Calculated properties

We ran r²SCAN + T-matrix and Boltzmann transport on the point defect W_In in ZnInGaO₄ (R3m) (ordered host, 1×10²⁰ defects per cm³ in charge state +3, excluding free-carrier scattering) (remark: this method missed its lab check on dopants that give free carriers; the defect's scattering is probably a little low; the change in the bonds probably reaches beyond the atoms calculated; the real, disordered material conducts heat much less well) and found that its lattice thermal conductivity at 300 K (along c) is 12.2 W/(m K).